Calculated properties

Formula & Case & Functional & Remark & Result \\
\hline
P21/c Hf0.5Zr0.5O2 co-doped with 6.25% Y and 6.25% Ga on the cation sublattice, charge-compensated by vacancies on 3.12% of O sites & stress-free, Hf14Zr14Y2Ga2O62 SQS supercell, one configuration & r2SCAN+rVV10 & - & ECN of Y 6.7; average first-shell bond length of Y 2.271 angstrom; ECN of Hf 6.5; average first-shell bond length of Hf 2.115 angstrom; ECN of Zr 6.6; average first-shell bond length of Zr 2.138 angstrom \\
Y/Nb co-substituted Pca2₁ HfO2 (Y on 6.25% of cation sites, Nb on 6.25% of cation sites) & (001) film, ε_xx = ε_yy = -2%, single SQS cell (Hf28Y2Nb2O64) & r2SCAN+rVV10 & - & ECN of Y 6.8; average first-shell bond length of Y 2.235 angstrom; ECN of Hf 6.8; average first-shell bond length of Hf 2.116 angstrom; ECN of Nb 6.6; average first-shell bond length of Nb 2.034 angstrom \\
ZrO2 with the monoclinic P21/c structure and dual cation substitution by Y (12.5%) and Ta (12.5%) & stress-free, Zr24Y4Ta4O64 SQS supercell, one configuration & r2SCAN+rVV10 & - & ECN of Y 6.7; average first-shell bond length of Y 2.250 angstrom; ECN of Zr 6.7; average first-shell bond length of Zr 2.143 angstrom; ECN of Ta 6.5; average first-shell bond length of Ta 2.044 angstrom \\
(Y,Si):ZrO2, tetragonal P42/nmc, 12.5% Y plus 6.25% Si cation-site substitution with compensating vacancies on 3.12% of O sites & stress-free, Zr26Y4Si2O62 SQS supercell, one configuration & r2SCAN+rVV10 & - & ECN of Y 7.3; average first-shell bond length of Y 2.305 angstrom; ECN of Zr 6.7; average first-shell bond length of Zr 2.152 angstrom; ECN of Si 4.0; average first-shell bond length of Si 1.647 angstrom \\
Hf0.5Zr0.5O2:Y (12.5 cat%) in the monoclinic P21/c phase with compensating V_O on 3.12% of sites & +2% biaxial strain relative to the polar phase's (001) plane, lowest-energy orientation for this phase, one Hf14Zr14Y4O62 SQS cell & r2SCAN+rVV10 & - & ECN of Y 6.6; average first-shell bond length of Y 2.273 angstrom; ECN of Hf 6.5; average first-shell bond length of Hf 2.119 angstrom; ECN of Zr 6.5; average first-shell bond length of Zr 2.136 angstrom \\
ZrO2:Y (6.25 cat%) in the monoclinic P21/c phase with compensating V_O on 1.56% of sites & +3% biaxial strain relative to the polar phase's (001) plane, lowest-energy orientation for this phase, one Zr30Y2O63 SQS cell & r2SCAN+rVV10 & - & ECN of Y 6.7; average first-shell bond length of Y 2.279 angstrom; ECN of Zr 6.5; average first-shell bond length of Zr 2.143 angstrom; ECN of O 3.4; average first-shell bond length of O 2.151 angstrom \\
tetragonal P42/nmc HfO2 with Y and Nb substituting 6.25% and 6.25% of the cations, respectively & stress-free, Hf28Y2Nb2O64 SQS supercell, one configuration & r2SCAN+rVV10 & - & ECN of Y 7.6; average first-shell bond length of Y 2.305 angstrom; ECN of Hf 6.6; average first-shell bond length of Hf 2.135 angstrom; ECN of Nb 4.5; average first-shell bond length of Nb 1.928 angstrom \\
rutile TiO2 with 1 Y for Ti and 1 Ta for Ti in 8 formula units & lowest arrangement found, stress-free, space group Cm & r2SCAN+rVV10 & not checked against measurements & ECoN(Y) 6; max. Y displacement from ideal site 0.01 angstrom; average bond length d_av of Ta 1.981 angstrom; shortest Ta–ligand distance 1.941 angstrom; ECoN(Ta) 5.9; max. Ta displacement from ideal site 0.09 angstrom \\
P21/c Hf0.5Zr0.5O2 co-doped with 3.12% Al and 3.12% Y on the cation sublattice, charge-compensated by vacancies on 1.56% of O sites & stress-free, Hf15Zr15AlYO63 SQS supercell, one configuration & r2SCAN+rVV10 & - & ECN of Y 6.7; average first-shell bond length of Y 2.254 angstrom; ECN of O 3.4; average first-shell bond length of O 2.126 angstrom \\
tetragonal P42/nmc ZrO2 with Y and V substituting 3.12% and 3.12% of the cations, respectively & stress-free, Zr30YVO64 SQS supercell, one configuration & r2SCAN+rVV10 & - & ECN of Y 7.8; average first-shell bond length of Y 2.305 angstrom; ECN of Zr 6.6; average first-shell bond length of Zr 2.152 angstrom; ECN of V 4.0; average first-shell bond length of V 1.740 angstrom \\
Hf0.5Zr0.5O2 with the monoclinic P21/c structure and dual cation substitution by Y (3.12%) and Ta (3.12%) & stress-free, Hf15Zr15YTaO64 SQS supercell, one configuration & r2SCAN+rVV10 & - & ECN of Y 6.8; average first-shell bond length of Y 2.250 angstrom; ECN of Hf 6.7; average first-shell bond length of Hf 2.129 angstrom; ECN of Zr 6.7; average first-shell bond length of Zr 2.140 angstrom \\
polar orthorhombic (Pca21) ZrO2 with Y on 9.38% of the cation sites and V on 9.38% of the cation sites & stress-free, one quasi-random Zr26Y3V3O64 cell & r2SCAN+rVV10 & the polar phase is strongly distorted & ECN of Y 6.7; average first-shell bond length of Y 2.270 angstrom; ECN of Zr 6.2; average first-shell bond length of Zr 2.127 angstrom; ECN of V 4.6; average first-shell bond length of V 1.826 angstrom \\
Y-doped polar orthorhombic HfO2 (Pca2₁) with Y on 6.25% of cation sites and charge-compensating vacancies on 1.56% of O sites & (111) film, ε_xx = ε_yy = -1%, single SQS cell (Hf30Y2O63) & r2SCAN+rVV10 & - & ECN of Y 6.4; average first-shell bond length of Y 2.246 angstrom; ECN of Hf 6.7; average first-shell bond length of Hf 2.123 angstrom; ECN of O 3.4; average first-shell bond length of O 2.127 angstrom \\
Y-doped polar orthorhombic ZrO2 (Pca2₁) with Y on 6.25% of cation sites and charge-compensating vacancies on 1.56% of O sites & stress-free, Zr30Y2O63 SQS supercell, one configuration & r2SCAN+rVV10 & - & ECN of Y 6.4; average first-shell bond length of Y 2.260 angstrom; ECN of Zr 6.6; average first-shell bond length of Zr 2.144 angstrom; ECN of O 3.4; average first-shell bond length of O 2.148 angstrom \\
tetragonal P42/nmc ZrO2 with Y and W substituting 12.5% and 6.25% of the cations, respectively & stress-free, Zr26Y4W2O64 SQS supercell, one configuration & r2SCAN+rVV10 & the tetragonal cell is distorted, and is tetragonal only on average & ECN of Y 7.5; average first-shell bond length of Y 2.306 angstrom; ECN of Zr 6.7; average first-shell bond length of Zr 2.154 angstrom; ECN of W 4.9; average first-shell bond length of W 1.866 angstrom \\
Y/Nb co-substituted Pca2₁ HfO2 (Y on 3.12% of cation sites, Nb on 3.12% of cation sites) & stress-free, Hf30YNbO64 SQS supercell, one configuration & r2SCAN+rVV10 & - & ECN of Y 6.8; average first-shell bond length of Y 2.255 angstrom; ECN of Hf 6.8; average first-shell bond length of Hf 2.131 angstrom; ECN of Nb 6.5; average first-shell bond length of Nb 2.045 angstrom \\
polar orthorhombic (Pca21) Hf0.5Zr0.5O2 with Y on 12.5% of the cation sites and W on 6.25% of the cation sites & stress-free, one quasi-random Hf13Zr13Y4W2O64 cell & r2SCAN+rVV10 & - & ECN of Y 6.7; average first-shell bond length of Y 2.264 angstrom; ECN of Hf 6.6; average first-shell bond length of Hf 2.130 angstrom; ECN of Zr 6.6; average first-shell bond length of Zr 2.141 angstrom \\
P21/c Hf0.5Zr0.5O2 co-doped with 12.5% Y and 6.25% Ti on the cation sublattice, charge-compensated by vacancies on 3.12% of O sites & stress-free, Hf13Zr13Y4Ti2O62 SQS supercell, one configuration & r2SCAN+rVV10 & - & ECN of Y 6.4; average first-shell bond length of Y 2.249 angstrom; ECN of Hf 6.5; average first-shell bond length of Hf 2.120 angstrom; ECN of Zr 6.6; average first-shell bond length of Zr 2.142 angstrom \\
(La,Y):Hf0.5Zr0.5O2, tetragonal P42/nmc, 3.12% La plus 3.12% Y cation-site substitution with compensating vacancies on 1.56% of O sites & stress-free, Hf15Zr15LaYO63 SQS supercell, one configuration & r2SCAN+rVV10 & the tetragonal cell is distorted, and is tetragonal only on average & ECN of Y 7.5; average first-shell bond length of Y 2.320 angstrom; ECN of O 3.3; average first-shell bond length of O 2.147 angstrom \\
antipolar o-ZrO2 (Pbca) containing 3.12% Y and 3.12% Sc on a cation basis plus compensating V_O on 1.56% of the O sublattice & stress-free, Zr30YScO63 SQS supercell, one configuration & r2SCAN+rVV10 & - & ECN of Y 6.8; average first-shell bond length of Y 2.266 angstrom; ECN of Zr 6.8; average first-shell bond length of Zr 2.147 angstrom; ECN of Sc 5.9; average first-shell bond length of Sc 2.119 angstrom \\
rutile TiO2 with 2 Ti replaced by Y and 1 oxygen vacancy in a supercell of 8 formula units & lowest arrangement found, (110) film clamped to the lattice of SnO2, space group Imm2 & r2SCAN+rVV10 & not checked against measurements; for one orientation of the dopants & ECoN(Y) 6; max. Y displacement from ideal site 0.13 angstrom; max. O displacement from ideal site 0.26 angstrom \\
rutile TiO2 with 2 Ti replaced by Y and 2 O by Cl in a supercell of 8 formula units & lowest arrangement found, stress-free, space group Imma & r2SCAN+rVV10 & not checked against measurements & ECoN(Y) 5.7; max. Y displacement from ideal site 0.00 angstrom; max. O displacement from ideal site 0.31 angstrom; max. Cl displacement from ideal site 0.17 angstrom \\
yttrium-doped monoclinic HfO2 (P21/c) with a dopant cation fraction of 12.5%, compensating oxygen vacancies at a site fraction of 3.12% and the dopants filling neighboring cation planes one by one along the polar phase's c direction & Hf28Y4O62 supercell, cell shape and volume relaxed to zero stress & r2SCAN+rVV10 & - & ECN of Y 6.4; average first-shell bond length of Y 2.261 angstrom; ECN of Hf 6.5; average first-shell bond length of Hf 2.123 angstrom; ECN of O 3.4; average first-shell bond length of O 2.136 angstrom \\
(Y, Al) co-substituted perovskite SrTiO3 (1 Y on Sr sites and 1 Al on Ti sites per 8 formula units) & single stress-free SQS cell, P1 & r2SCAN+rVV10 & not checked against measurements & ECoN(Y) 8.7; max. Y displacement from ideal site 0.31 angstrom; average bond length d_av of Ti 1.949 angstrom; shortest Ti–ligand distance 1.875 angstrom; ECoN(Ti) 5.9; max. Ti displacement from ideal site 0.10 angstrom \\
polar orthorhombic (Pca21) Hf0.5Zr0.5O2 with Y on 18.8% of the cation sites and compensating vacancies on 4.69% of the O sites & stress-free, one quasi-random Hf13Zr13Y6O61 cell & r2SCAN+rVV10 & the polar phase is strongly distorted; a more distorted form of the stress-free polar phase is lower & ECN of Y 6.6; average first-shell bond length of Y 2.275 angstrom; ECN of Hf 6.4; average first-shell bond length of Hf 2.122 angstrom; ECN of Zr 6.5; average first-shell bond length of Zr 2.142 angstrom \\
P21/c Hf0.5Zr0.5O2 co-doped with 3.12% Y and 3.12% Sc on the cation sublattice, charge-compensated by vacancies on 1.56% of O sites & stress-free, Hf15Zr15YScO63 SQS supercell, one configuration & r2SCAN+rVV10 & - & ECN of Y 6.7; average first-shell bond length of Y 2.251 angstrom; ECN of Hf 6.7; average first-shell bond length of Hf 2.127 angstrom; ECN of Zr 6.6; average first-shell bond length of Zr 2.138 angstrom \\
P21/c HfO2 co-doped with 12.5% Y and 6.25% Si on the cation sublattice, charge-compensated by vacancies on 3.12% of O sites & stress-free, Hf26Y4Si2O62 SQS supercell, one configuration & r2SCAN+rVV10 & - & ECN of Y 6.7; average first-shell bond length of Y 2.265 angstrom; ECN of Hf 6.4; average first-shell bond length of Hf 2.115 angstrom; ECN of Si 4.3; average first-shell bond length of Si 1.699 angstrom \\
antipolar o-HfO2 (Pbca) containing 12.5% Y and 6.25% Ge on a cation basis plus compensating V_O on 3.12% of the O sublattice & stress-free, Hf26Y4Ge2O62 SQS supercell, one configuration & r2SCAN+rVV10 & - & ECN of Y 7.0; average first-shell bond length of Y 2.276 angstrom; ECN of Hf 6.5; average first-shell bond length of Hf 2.125 angstrom; ECN of Ge 4.9; average first-shell bond length of Ge 1.859 angstrom \\
Y/Nb co-substituted Pca2₁ ZrO2 (Y on 6.25% of cation sites, Nb on 6.25% of cation sites) & (001) film, ε_xx = ε_yy = -2%, single SQS cell (Zr28Y2Nb2O64) & r2SCAN+rVV10 & - & ECN of Y 6.8; average first-shell bond length of Y 2.242 angstrom; ECN of Zr 6.7; average first-shell bond length of Zr 2.131 angstrom; ECN of Nb 6.6; average first-shell bond length of Nb 2.035 angstrom \\
antipolar o-Hf0.5Zr0.5O2 (Pbca) containing 3.12% Y and 3.12% Gd on a cation basis plus compensating V_O on 1.56% of the O sublattice & stress-free, Hf15Zr15YGdO63 SQS supercell, one configuration & r2SCAN+rVV10 & - & ECN of Y 6.8; average first-shell bond length of Y 2.265 angstrom; ECN of Hf 6.8; average first-shell bond length of Hf 2.133 angstrom; ECN of Zr 6.7; average first-shell bond length of Zr 2.146 angstrom \\
Y/Cl co-substituted anatase TiO2 with 1 Y on the Ti sublattice and 1 Cl on the O sublattice per 8 f.u. & lowest-energy config. found, stress = 0, SG Cm & r2SCAN+rVV10 & not checked against measurements; functionals give different space groups & ECoN(Y) 5.8; max. Y displacement from ideal site 0.28 angstrom; max. O displacement from ideal site 0.47 angstrom; max. Cl displacement from ideal site 1.09 angstrom \\
Y-substituted Pbca Hf0.5Zr0.5O2 (antipolar orthorhombic), Y/(all cations) = 6.25%, compensating O vacancy site fraction = 1.56% & -2% biaxial strain relative to the polar phase's (001) plane, lowest-energy orientation for this phase, one Hf15Zr15Y2O63 SQS cell & r2SCAN+rVV10 & - & ECN of Y 6.4; average first-shell bond length of Y 2.256 angstrom; ECN of Hf 6.8; average first-shell bond length of Hf 2.133 angstrom; ECN of Zr 6.7; average first-shell bond length of Zr 2.145 angstrom \\